First-principles data

Task: estimate the hybrid DFT (HSE06) result for Zn substituting for Al in ZrIn2Al (I4/mmm) (1 in 9).
Answer: substitution energy 0.4 eV

Task: estimate the PET-MAD-S 1.6 (machine-learned potential) result for the Ag_Pt defect (next to 1 Au, 10 Pt and 1 Sn) in Pt4AuSn (P2_1/m) (1/16 substitution).
Answer: substitution energy 0.0 eV

Task: estimate the r2SCAN+rVV10 result for the Si_P defect in LaCrP2O8 (P-3) (1/6 substitution).
Answer: substitution energy 0.7 eV

Task: estimate the DFT-PBEsol result for the Ag_Pd defect (site 2 of 3) in Sr2Pd4CuGe3 (C222) (1/12 substitution).
Answer: substitution energy 1.0 eV

Task: estimate the hybrid DFT (HSE06) result for the In_Al defect (site 3 of 4) in GaAl4P2As3 (Cm) (1/12 substitution) (remark: doubtful: it includes the strain energy of another functional's geometry).
Answer: substitution energy 0.7 eV

Task: estimate the DFT-PBEsol result for the Ag_In defect (site 1 of 2) in Pd3InAs (P1) (1/6 substitution).
Answer: substitution energy 1.2 eV

Q: What does hybrid DFT (HSE06) give for the Sn_Si defect in BeAg2SiTe4 (I-4) (1/4 substitution)?
A: The substitution energy is -0.2 eV.

Task: estimate the r2SCAN+rVV10 result for the Ni_Co defect in SrVCoP2 (I-4m2) (1/5 substitution) (remark: doubtful: it includes the strain energy of another functional's geometry).
Answer: substitution energy -0.4 eV

Task: estimate the hybrid DFT (HSE06) result for the Mg_Ti defect (site 3 of 3) in HfTi3Al2C2 (P3m1) (1/12 substitution).
Answer: substitution energy 2.6 eV

Q: What does r2SCAN+D3(BJ) give for Ti substituting for Ca (next to 12 Al and 4 Ca) in Ca3YAl8 (P3m1) (1 in 9)?
A: The substitution energy is 0.8 eV.

Q: What does PET-OMat-S (machine-learned potential) give for the Sn_Ge defect in zirconium germanate (I4_1/a) (1/4 substitution)?
A: The substitution energy is 0.7 eV.

Q: What does DFT-PBEsol give for the Si_Al defect in HfNb2Al2 (P4/mbm) (1/12 substitution)?
A: The substitution energy is -1.5 eV.

Q: What does PET-OMat-S (machine-learned potential) give for Mn substituting for Co in Fe2Co (I4/mmm) (1 in 9)?
A: The substitution energy is 0.5 eV.

Q: What does mBEEF give for Au substituting for Pd (site 3 of 4) in CaMg2Pd9 (P4/mmm) (1 in 18) (remark: doubtful: it includes the strain energy of another functional's geometry)?
A: The substitution energy is -0.3 eV.

Q: What does DFT-PBEsol give for the Se_N defect in Zr2InN MAX phase (1/8 substitution)?
A: The substitution energy is 3.4 eV.

Q: What does r2SCAN+rVV10 give for substitutional vanadium on the Sn site in NiAs-type PtSn (P6_3/mmc) (1/16 substitution) (remark: doubtful: the run may have ended in a false, metastable or unconverged electronic or spin state)?
A: The substitution energy is 1.3 eV.

Q: What does DFT-PBEsol give for the Cd_Bi defect in ZrPd6Bi (P4/mmm) (1/4 substitution)?
A: The substitution energy is -1.0 eV.

Q: What does DFT-PBEsol give for Sc substituting for Mo in Mo (Im-3m) (1 in 32) (remark: doubtful)?
A: The substitution energy is -0.3 eV.

Task: estimate the PET-MAD-S 1.6 (machine-learned potential) result for Cd substituting for Cu (site 1 of 2) in kesterite Cu2ZnGeS4 (I-4) (1 in 8).
Answer: substitution energy 0.1 eV

Q: What does rev-vdW-DF2 give for Ga substituting for Si in beta-ZrSi (Cmcm) (1 in 12) (remark: doubtful: it includes the strain energy of another functional's geometry)?
A: The substitution energy is 0.4 eV.

Task: estimate the DFT (LDA) result for the Nb_Mo defect in W2MoAl (Ama2) (1/8 substitution) (remark: doubtful: it includes the strain energy of another functional's geometry).
Answer: substitution energy -0.1 eV

Q: What does PBEsol+D3 give for the Cd_Cu defect in chalcopyrite copper indium telluride (1/8 substitution) (remark: doubtful: it includes the strain energy of another functional's geometry)?
A: The substitution energy is 0.3 eV.

Task: estimate the DFT (r2SCAN) result for the As_Te defect (site 2 of 2) in BaSrTe2 (R3m) (1/14 substitution).
Answer: substitution energy 2.7 eV

Q: What does MACE-MPA-0+D3(BJ) (machine-learned potential) give for the Sn_P defect (site 1 of 5) in In3Ga5P8 (Amm2) (1/16 substitution)?
A: The substitution energy is 1.3 eV.

Q: What does BEEF-vdW give for the Sb_Bi defect in Zr6CuBi2 (P31m) (1/6 substitution) (remark: doubtful: it includes the strain energy of another functional's geometry)?
A: The substitution energy is -1.0 eV.

Q: What does hybrid DFT (HSE06) give for the P_O defect in K2H2MnOF5 (P2_1/m) (1/4 substitution) (remark: not the ground state)?
A: The substitution energy is 5.0 eV.

Task: estimate the hybrid DFT (HSE06) result for the In_Pd defect (site 1 of 4) in NbPd9Ag2 (P4/mmm) (1/18 substitution).
Answer: substitution energy 0.4 eV

Q: What does DFT-PBEsol give for P substituting for Bi in tetragonal scheelite BiVO4 (I41/a) (1 in 4)?
A: The substitution energy is 0.8 eV.

Q: What does N12 give for Bi substituting for Zr in Zr3O (R-3c) (1 in 24) (remark: doubtful: it includes the strain energy of another functional's geometry)?
A: The substitution energy is 1.0 eV.

Q: What does DFT (r2SCAN) give for the In_Zn defect in Ni6Zn2N (P4/mmm) (1/8 substitution)?
A: The substitution energy is 0.3 eV.

Task: estimate the optB88-vdW result for the Ag_Nb defect in NbPt2 (Immm) (1/9 substitution) (remark: doubtful: it includes the strain energy of another functional's geometry).
Answer: substitution energy 2.8 eV

Task: estimate the r2SCAN+rVV10 result for Mn substituting for S (site 1 of 3) in TiS3 (P21/m) (1 in 24).
Answer: substitution energy 0.4 eV